Simulation summary

Fe₆Ge₂B [P-62m, No. 189] by r2SCAN → largest site-resolved magnetic moment 2.51 μ_B, μ_0M_s 1.56 T, magnitude of the spin polarisation P at the Fermi energy 72 %, ferromagnetic stabilization energy relative to the lowest competing magnetic order 38 meV per magnetic atom